r²SCAN+rVV10 gives PdAsSe (No. 198) a modulus of rigidity of 41 GPa and an E of 110 GPa.
Boltzmann equation in r²SCAN+rVV10 gives Mg3ZnSe4 (magnesium zinc selenide) (No. 215) a lattice thermal conductivity anisotropy ratio κ_max/κ_min at 300 K (BTE, r2SCAN) of 1.00, a minimum principal component of κph(300 K) from the BTE at the r²SCAN level of 15.57 W/m·K, a mean fractional phonon linewidth ⟨Γ/ω⟩ at T = 300 K from vdW-corrected r²SCAN of 0.7 % and an isotropic average of the lattice thermal conductivity tensor at 300 K (Boltzmann transport, r2SCAN meta-GGA) of 15.57 W/m·K.
r2SCAN gives the (11-20) surface of Zn3GaAlO6 (R3m) a surface energy γ of 1.17 J/m^2.
linear response in r²SCAN predicts that HoRuSi2 (P21/m) has an electron-phonon coupling strength of 0.45.
r2SCAN predicts that the (211) face of Pb2ZrTiO6 (lead zirconium titanium oxide) (No. 99) has a surface energy γ of 0.96 J/m^2.
r²SCAN+rVV10, harmonic predicts that the Y-Ni-Sn compound Y3NiSn3 (No. 12) has a lowest cell-doubling phonon frequency (r2SCAN, negative if imaginary) of 24 cm^-1, a frequency of the top phonon branch at Γ at the r2SCAN level, ignoring LO-TO splitting of 225 cm^-1, a lowest Γ-point optical phonon frequency (r2SCAN, negative if imaginary) of 50 cm^-1, an average phonon frequency ⟨ω⟩ calculated with r2SCAN of 130 cm^-1, a zero-point energy EZP from r2SCAN phonons of 24.2 meV atom⁻¹ and a high-to-low edge ratio of the lowest-lying vibrational band gap at the r2SCAN level (1 if no gap opens) of 1.
r2SCAN predicts that B19 WIr has a magnetic moment per atom of 0.00 μB per atom.
r2SCAN predicts that stannite-type CuZn2GaSe4 has a compression modulus of 67 GPa.